Calculated properties

Within ωB97X-D3(BJ), gaseous SnHF2⁻ (singlet, anion of: difluorohydridotin) is found to have a Sn-H distance of 1.812 Å, a Sn-F distance (center to ligand) of 2.018 Å, a F-Sn-F angle of 96 degrees and a F-Sn-H angle of 93 degrees.
Bis(ethylcyclopentadienyl)ruthenium adsorbed on a full inhibitor layer of butanethiol (bound by BuSH + OH* → C4H9S* + H2O; 2.7 per nm²), less one molecule per cell, on amorphous TiO<sub>2</sub> with 4.1 OH/nm² (1.46 nm² cell) was studied in transition-state theory on r²SCAN+rVV10 (remark: not checked against measurements; one patch of a glass that a learned potential made; with estimated vibrations), where its Arrhenius activation energy of molecular desorption (250 °C) equals 0.72 eV, its log10 of the prefactor of molecular desorption in s⁻¹ (250 °C) equals 18.2, its log10 of the rate constant of molecular desorption in s⁻¹ (150 °C) equals 9.6, its log10 of the rate constant of molecular desorption in s⁻¹ (250 °C) equals 11.3 and its log10 of the rate constant of molecular desorption in s⁻¹ (350 °C) equals 12.4.
The reaction O-H* + MoO2Cl2 → O-MoO2Cl* + HCl at a full inhibitor layer of trimethoxy(propyl)silane (bound by Si(nPr)(OMe)3 + H* → SiC5H13O2* + CH4O; 2.5 per nm²) on amorphous HfO2 with 6.7 OH per nm² (1.19 nm² cell) was studied in HSE06-D3(BJ)//r²SCAN+rVV10 (remark: not checked against measurements; one patch of a glass that a learned potential made; other bonds change too), where its reaction energy (from the separated reactants to the separated products) equals -0.27 eV.
the first intermediate in the aqueous cleavage of the V-O bond of VO(OH)2-OVO(OH)2 (a cluster model of V2O5) by F⁻ (3 further explicit waters, etchant at 1 mol/L, a path on which the metal first binds the new group; at this point: with the bond whole and a new group other than water on the metal) was studied in ωB97M-V/SMD//B3LYP-D4, where its V-O Wiberg bond order (bond to the leaving group) equals 0.86, its intrinsic atomic orbital charge on the central V equals 1.48 e, its intrinsic atomic orbital charge on the leaving O equals -0.81 e and its V-F Wiberg bond order (new bond) equals 0.65.
the gas-phase dissociative ionization e⁻ + SiH2(OMe)2 → SiH2(OMe)⁺ + OCH3 + 2 e⁻ was studied in ωB97M-V//ωB97X-D3(BJ) (remark: not checked against measurements), where its thermochemical threshold energy at 0 K equals 11.92 eV.
Within ωB97M-V//ωB97X-D3(BJ), the gas-phase dissociation As(O)H2⁻ → AsH2 + O⁻ (remark: not checked against measurements) is found to have a dissociation energy at 0 K of 4.01 eV.
One CO2 molecule in amorphous SiBCN with 8% H (modelled as Si28B24N54C8H10) (at one cell's lowest site, centred 3.12 Å from the nearest atom of the undisturbed glass, closest contact O to H 2.53 Å, at rest) was studied in r²SCAN+rVV10 (remark: the glass is a bond-switching model; for the intact gas, which may also react with the glass), where its harmonic wavenumber of the guest with the glass held still (highest mode) equals 2400 cm-1, its harmonic wavenumber of the guest with the glass held still (2nd highest mode) equals 1350 cm-1, its harmonic wavenumber of the guest with the glass held still (3rd highest mode) equals 630 cm-1, its harmonic wavenumber of the guest with the glass held still (4th highest mode) equals 620 cm-1, its harmonic wavenumber of the guest with the glass held still (5th highest mode) equals 120 cm-1 and its harmonic wavenumber of the guest with the glass held still (6th highest mode) equals 100 cm-1.
Within HSE06 on r²SCAN+rVV10 geometries, scandium-doped wurtzite GaN (16.7% of cation sites) with dopants filling consecutive basal planes in turn (stress-free, Ga40Sc8N48 cell, lowest unconstrained path found for polarization reversal in 48 formula units) (remark: not checked against measurements) is found to have a switching barrier of 89.2 meV per formula unit.
gaseous CoF4 (name: cobalt tetrafluoride) was studied in CCSD(T)//ωB97X-D3(BJ) (remark: not checked against measurements; a large triples correction), where its vertical electron affinity equals 5.34 eV, its adiabatic electron affinity equals 5.65 eV and its anion vertical detachment energy equals 6.22 eV.
An O atom (neighbours In at 2.11 Å (which has 5 O), In at 2.14 Å (6 O), In at 2.18 Å (6 O), In at 2.31 Å (4 O); 2.59 Å from the defect) at an O vacancy (charge 0; the missing O was bonded to 4 In; nearest metals In at 1.9 Å, In at 2.0 Å, In at 2.6 Å, In at 2.6 Å and In at 3.6 Å) in amorphous multicomponent oxide with In, Ga and Zn cations in a mole ratio of 3:1:1 (1 eV broadening, energy scale calibrated to ZnO's measured peak) was studied in r²SCAN with a full core hole (remark: such values missed their lab check; a learned potential made the glass), where its onset of the O K-edge absorption (where the cross-section reaches 0.25 Mb) equals 531.46 eV, its centroid of the O K-edge absorption (over 528 to 548 eV) equals 538.35 eV, its peak energy of the O K-edge absorption (1st of 4 peaks) equals 534.0 eV, its peak energy of the O K-edge absorption (2nd of 4 peaks) equals 536.8 eV, its peak energy of the O K-edge absorption (3rd of 4 peaks) equals 539.1 eV and its peak energy of the O K-edge absorption (4th of 4 peaks) equals 544.8 eV.
Within optB88-vdW//rev-vdW-DF2, W(110): cyclo[CH<sub>2</sub>CH<sub>2</sub>CH<sub>2</sub>CHCH]* → cyclo[CH<sub>2</sub>CH<sub>2</sub>CHCHCH]* + H* (remark: the same calculation in rev-vdW-DF2 missed its lab check) is found to have an activation barrier from the adsorbed reactant of 0.46 eV and an energy of the transition state relative to the gas-phase reactant of -1.33 eV.
divacancy formed by removing one W atom and an adjacent S atom from a freestanding 2H-WS<sub>2</sub> monolayer was studied in r²SCAN+rVV10 with spin–orbit coupling (remark: such values missed their lab check), where its transition level above valence band (+1/0) equals -0.42 eV, its transition level below conduction band (+1/0) equals 2.13 eV, its transition level relative to the vacuum level (+1/0) equals -6.14 eV, its transition level above valence band (0/-1) equals 1.03 eV, its transition level below conduction band (0/-1) equals 0.68 eV and its transition level relative to the vacuum level (0/-1) equals -4.69 eV.